First-principles data

When In randomly substituted for Ru in ruthenium [No. 194] (12.0 defects per 100 lattice sites) is calculated with PBEsol, the d_min(In–In) is 2.72 Å, the smallest separation between any indium atom and its nearest ruthenium neighbour is 2.63 Å and the d_min(Ru–Ru) is 2.50 Å.